Simulation summary

With DFT (PBE), we obtain for ZnMn2Te4 in Fd-3m (-0.8% (110) biaxial strain) a magnetic moment of 1.1 μB per atom. Calculations on Mn in Im-3m with r2SCAN meta-GGA (remark: not the ground state) yield a magnetic moment of 1.1 μB per atom. Calculations on RuCr2O6 in P4_2/mnm with PBE+U yield a magnetic moment of 0.0 μB per atom. Calculations on Li2FeO3 in C2/m (-1% (001) biaxial strain) with vdW-DF yield a magnetic moment of 0.3 μB per atom.